{"compound": "trigonal SrCaAu2Zn2", "space_group": "P-3m1, #164", "method": "PBEsol", "electronic DOS in a window of about ±0.2 eV centered on the Fermi energy [states/eV per atom]": 0.586, "intraband plasma frequency ωp (isotropic average) [eV]": 5.226, "basal-plane Drude plasma energy ħω_p [eV]": 6.034, "unscreened plasma frequency along c [eV]": 3.019, "bulk resistivity × MFP, directional mean [10⁻¹⁶ Ω m²]": 13.52, "ab-plane ρ × λ [10⁻¹⁶ Ω m²]": 10.35}